| formula | symmetry | system | theory | remark | result |
|---|---|---|---|---|---|
| Ba5Sb2OTe | P4/mmm | - | MVS | - | harmonic mean of the directional hole effective masses 0.336 mₑ |
| CsRb2CdF5 | Immm | -0.75% biaxial strain in the (100) plane | DFT (PBEsol) | doubtful | harmonic mean of the directional hole effective masses 1.934 mₑ |
| C8H6O4S2W | P-1 | - | r2SCAN+rVV10 | - | harmonic mean of the directional hole effective masses 3.724 mₑ |
| C6H3F3 | C2/c | pressure: 4.5 GPa | r2SCAN+D3(BJ) | doubtful | harmonic mean of the directional hole effective masses 3.792 mₑ |
| Fe2P2O7 | P21/c | - | DFT (r2SCAN) | doubtful | harmonic mean of the directional hole effective masses 8.650 mₑ |
| Li4In2Al2Se3S5 | P1 | +1% biaxial strain in the (100) plane, other dimensions held | DFT (PBEsol) | doubtful | harmonic mean of the directional hole effective masses 0.632 mₑ |
| Pb2LiCuS2F2 | P-4m2 | - | DFT (r2SCAN) | doubtful | harmonic mean of the directional hole effective masses 1.415 mₑ |
| NbVO5 | P4/nmm | - | TPSS | doubtful | harmonic mean of the directional hole effective masses 2.060 mₑ |
| Sr2Ca2Sb2Se | I4/mmm | in the unit cell of Ba2Ca2Sb2Se | GLLB-SC | - | harmonic mean of the directional hole effective masses 0.348 mₑ |
| CH3SiNO | Pnma | - | rVV10 | - | harmonic mean of the directional hole effective masses 2.501 mₑ |
| C5H6IN3O2 | P212121 | pressure: 2 GPa | HSE06+D3(BJ) | doubtful | harmonic mean of the directional hole effective masses 4.910 mₑ |
| CuC2N3 | Pnma | - | DFT (PBEsol) | doubtful | harmonic mean of the directional hole effective masses 1.116 mₑ |
| LaFCl2 | R3m | +1.5% uniaxial deformation along [1-100], cell otherwise fixed | rev-vdW-DF2 | - | harmonic mean of the directional hole effective masses 1.139 mₑ; E_strained − E_unstrained 1.723 meV/atom; tension-positive uniaxial stress 1.526 GPa |
| Ga4Al3As7 | C2 | C2 ordering, 62% unlike pairs | DFT (LDA) | - | harmonic mean of the directional hole effective masses 0.150 mₑ |
| CdSiO3 | P21/c | under uniaxial strain of -2% in the [010] direction | hybrid DFT (HSE06) | doubtful | harmonic mean of the directional hole effective masses 6.651 mₑ |
| SrSiV2O8 | P-3m1 | - | DFT (PBEsol) | doubtful: the cell's symmetry or starting geometry may have kept it from a lower structure | harmonic mean of the directional hole effective masses 1.780 mₑ |
| MgCdGe2O4 | Pmm2 | - | r2SCAN+D3(BJ) | - | harmonic mean of the directional hole effective masses 1.008 mₑ; median of the energy distribution of optical transitions 3.603 eV |
| O1-NiO2 | P-3m1 | under uniaxial strain of +1.5% in the [0001] direction | LAK | doubtful | harmonic mean of the directional hole effective masses 3.718 mₑ |
| InAl2GaP3Sb | Imm2 | - | DFT (r2SCAN) | - | harmonic mean of the directional hole effective masses 0.238 mₑ; energy per atom referenced to the Pm atomic arrangement -1.686 meV/atom |
| LaMoN3 | P21/m | +1% biaxial strain parallel to (001) | DFT (PBEsol) | doubtful | harmonic mean of the directional hole effective masses 1.483 mₑ |
| C6Br4O6Ru2 | C2/m | - | r2SCAN+rVV10 | doubtful | harmonic mean of the directional hole effective masses 5.112 mₑ |
| shcherbinaite (V2O5) | - | applied [001]–[010] shear of +1.5% | DFT (LDA) | - | harmonic mean of the directional hole effective masses 2.469 mₑ |
| BaBi2PdO5 | P4/mbm | - | AM05 | - | harmonic mean of the directional hole effective masses 0.876 mₑ |
| BeCd6Te7 | R3 | - | r2SCAN-L | - | harmonic mean of the directional hole effective masses 0.246 mₑ |
| C3H5AuFN | P21/m | - | r2SCAN+D4+SOC | - | harmonic mean of the directional hole effective masses 2.258 mₑ |
| K2PdS2 | Pbam | - | LDA (VWN) | - | harmonic mean of the directional hole effective masses 1.311 mₑ |
| Ca4AsSe2Cl | I4/mmm | - | DFT (r2SCAN) | doubtful | harmonic mean of the directional hole effective masses 0.613 mₑ |
| MgPbP2 | I-42d | +2.4% uniaxial strain along [001], other dimensions held | GAM | - | harmonic mean of the directional hole effective masses 0.206 mₑ; median of the energy distribution of optical transitions 2.630 eV; E_strained − E_unstrained 3.275 meV/atom; tension-positive uniaxial stress 1.671 GPa |
| Rb2CsNbO4 | Ama2 | - | DFT (r2SCAN) | - | harmonic mean of the directional hole effective masses 2.869 mₑ |
| InS | Pnnm | under uniaxial strain of +3% in the [100] direction | DFT (PBEsol) | doubtful: it relaxed to a cell whose proportions differ from the given one's by over 8% | harmonic mean of the directional hole effective masses 0.363 mₑ; E_strained − E_unstrained 0.661 meV/atom; tension-positive uniaxial stress 0.407 GPa |
| Ru2As2TeSe | P-1 | on the lattice of Fe2As2TeSe | r2SCAN+rVV10 | doubtful | harmonic mean of the directional hole effective masses 0.584 mₑ |
| BaSi4O9 | C2 | - | DFT (r2SCAN) | doubtful | harmonic mean of the directional hole effective masses 2.100 mₑ |